crystal & system & theory & remark & electronic energy of TS2 (Ti-N bond cleavage and H transfer) relative to the separated reactants [kJ mol⁻¹] \\
\hline
Ti-N bond breaking by aqueous H$_3$PO$_4$ etchant on surface-oxidized Ti nitride (surface cluster model Ti(OH)$_3$-NHTi(OH)$_3$) & 3 further explicit waters, etchant at 1 mol/L, a path on which the metal first binds the new group & ωB97M-V/SMD//B3LYP-D4 & this method missed its lab check; no saddle was found, so a constrained structure stands in for it; includes the metal's uptake of water; the metal may hold too few waters; forms with a further bridge, which can be much lower, were left out & -122.7 \\